DFT results

[r2SCAN+rVV10 on rev-vdW-DF2 geometries] bare tetragonal SrTiO3(001), TiO2-ended, ordered monolayer of the sulfonic acid C6H6O3S (R-SO3H → RSO3* + H*, R = phenyl, H* on a surface anion), 3.3 molecules per nm², 1 per cell (remark: not checked against measurements): per-molecule reaction energy ΔEr (from the uncoated surface and gaseous reactant, ΔEr < 0 favorable) = -3.22 eV